According to r2SCAN+D4, orthorhombic SeOCl2 (Pnma, No. 62) has a magnetic moment of 0.0 μB per atom. According to r2SCAN+rVV10, CsLiTlAsO4 (Cmc21) has a magnetic moment of 0.0 μB per atom. At the r2SCAN meta-GGA level, ThZn2 (P63/mmc) shows a magnetic moment of 0.0 μB per atom. According to r2SCAN+rVV10, CsGaH3 (C2/m) has a magnetic moment of 0.0 μB per atom. At the r2SCAN meta-GGA level, trigonal Bi(IO3)2Cl (P3, No. 143) shows a magnetic moment of 0.0 μB per atom. According to r2SCAN meta-GGA, rhombohedral Ti2AlO (R-3m, No. 166) has a magnetic moment of 0.0 μB per atom. According to HSE06 hybrid DFT, CsNbMoO6 (Ima2) has a magnetic moment of 0.0 μB per atom. According to r2SCAN meta-GGA, rhombohedral RbNaPb2O3 (R32, No. 155) has a magnetic moment of 0.0 μB per atom. At the r2SCAN meta-GGA level, monoclinic Y5Ru2 (C2/c, No. 15) shows a magnetic moment of 0.0 μB per atom. At the HSE06 hybrid DFT level, trigonal KAg(CN)2 (P-31c, No. 163) shows a magnetic moment of 0.0 μB per atom. According to r2SCAN meta-GGA, Na2TeO4 (P2/c) has a magnetic moment of 0.0 μB per atom. According to rev-vdW-DF2, rhombohedral Ge2O3 (R-3, No. 148) has a magnetic moment of 0.0 μB per atom. According to r2SCAN meta-GGA, cubic elpasolite Cs2LiLaBr6 has a magnetic moment of 0.0 μB per atom. According to r2SCAN+rVV10, Ho2Sb5 (P21/m) (remark: 4f moments left out) has a magnetic moment of 0.0 μB per atom. At the r2SCAN meta-GGA level, tetragonal Ir3CuZn2Al2 (P4/mmm, No. 123) shows a magnetic moment of 0.0 μB per atom. According to r2SCAN+rVV10, orthorhombic BaCaSn (Pnma, No. 62) has a magnetic moment of 0.0 μB per atom.